crystal	system	functional	remark	result
bare Cu(100)	reaction Hf(NMe2)4 → C8H23HfN4* + H* (by C-H scission; Hf(NMe2)4 = tetrakis(dimethylamido)hafnium) at a full inhibitor layer of aniline (bound by aniline → C6H6N* + ½ H2; 3.9 per nm²), 1.01 nm² cell	r²SCAN+rVV10	not checked against measurements	E_TS relative to the separated reactants 1.04 eV; E_TS − E_IS, with the adsorbed state as initial state (IS) 1.83 eV; reaction energy with the products still adsorbed, referenced to the separated reactants 0.21 eV
amorphous HfO2 with 6.7 OH/nm²	reaction [C8H11O2Si]* + HfCp(NMe2)3 → NMe2* + [C8H11O2Si]Hf(C5H5)(NMe2)2* (HfCp(NMe2)3 = (cyclopentadienyl)tris(dimethylamido)hafnium) at a full inhibitor layer of trimethoxy(phenyl)silane (bound by SiPh(OMe)3 + H* → SiC8H11O2* + CH4O; 2.5 per nm²), 1.19 nm² cell, gas at 10 Pa	transition-state theory on optB88-vdW//r²SCAN+rVV10	not checked against measurements; from a constrained structure, not a true saddle; one patch of a glass that a learned potential made; the final products' energy is unknown; with estimated vibrations	log10 of the site-normalised net rate (s⁻¹) at 150 °C, parallel reactions not considered -44.5; log10 of the site-normalised net rate (s⁻¹) at 250 °C, parallel reactions not considered -37.3; log10 of the site-normalised net rate (s⁻¹) at 350 °C, parallel reactions not considered -32.5
pristine W(110)	reaction [C4H9S]* + MoCp2H2 → H* + [C4H9S]MoH(C5H5)2 (MoCp2H2 = bis(cyclopentadienyl)dihydridomolybdenum) at a full inhibitor layer of butanethiol (bound by BuSH → C4H9S* + ½ H2; 6.1 per nm²), less one molecule per cell,, 1.48 nm² cell, gas at 10 Pa	transition-state theory on r²SCAN+rVV10	not checked against measurements; from a constrained structure, not a true saddle; the reference layer relaxed to a lower form; the top may be a constrained point on the way into the layer; with estimated vibrations	log₁₀ of the Arrhenius prefactor for the surface reaction starting from the adsorbed state, in s⁻¹, at 250 °C 12.2; log10(k/s⁻¹) from the adsorbed state at 250 °C -17.6
clean (100) surface of TiN	reaction Mo(cht)(CO)3 → Mo(cht)(CO)2* + CO* (Mo(cht)(CO)3 = tricarbonyl(cycloheptatriene)molybdenum) at a full inhibitor layer of trimethoxy(propyl)silane (bound by Si(nPr)(OMe)3 → SiC5H13O2* + CH3O*; 1.7 per nm²), 1.78 nm² cell	rev-vdW-DF2//r²SCAN+rVV10	not checked against measurements; the top may be a constrained point on the way into the layer	E_TS relative to the separated reactants 0.91 eV; E_TS − E_IS, with the adsorbed state as initial state (IS) 1.53 eV; TS energy on the inhibited surface relative to that on the uninhibited surface, each at its best site 1.50 eV
pristine Ru(0001)	reaction Hf(NMe2)4 → Hf(NMe2)3* + NMe2* (Hf(NMe2)4 = tetrakis(dimethylamido)hafnium) at a full inhibitor layer of p-toluidine (bound by toluidine → C7H8N* + ½ H2; 1.9 per nm²), 1.57 nm² cell	optB88-vdW//r²SCAN+rVV10	not checked against measurements; the inhibitors move aside, over an unknown barrier	reaction energy with the products still adsorbed, referenced to the separated reactants -0.30 eV
methylated amorphous SiO2 (a model of SiOCH), with 2.8 Si-CH3 and 1.4 OH per nm²	bis(cyclopentadienyl)nickel adsorbed on a full inhibitor layer of (dimethylamino)trimethylsilane (bound by SiMe3(NMe2) + H* → SiC3H9* + C2H7N; 0.7 per nm²), 1.45 nm² cell	transition-state theory on HSE06-D3(BJ)//r²SCAN+rVV10	not checked against measurements; one patch of a glass that a learned potential made; the slab may have a lower form; with estimated vibrations	Arrhenius activation energy of molecular desorption at 250 °C 0.55 eV; base-10 logarithm of the rate constant for desorption of the intact molecule in s⁻¹ at 150 °C 9.6; base-10 logarithm of the rate constant for desorption of the intact molecule in s⁻¹ at 250 °C 10.9; base-10 logarithm of the rate constant for desorption of the intact molecule in s⁻¹ at 350 °C 11.7
pristine Pt(111)	reaction MoO2(acac)2 → C10H13MoO6* + H* (by C-H scission; MoO2(acac)2 = bis(acetylacetonato)dioxomolybdenum), 1.67 nm² cell, gas at 10 Pa	transition-state theory on r²SCAN+rVV10	this method missed its lab check on sticking probabilities; assumes that the H is carried off; its electronic state is in doubt	log10 of the site-normalised net rate (s⁻¹) at 150 °C, parallel reactions not considered 4.1; log10 of the site-normalised net rate (s⁻¹) at 250 °C, parallel reactions not considered 4.1; log10 of the site-normalised net rate (s⁻¹) at 350 °C, parallel reactions not considered 4.1; log10 of the site-normalised net rate (s⁻¹) at 450 °C, parallel reactions not considered 4.0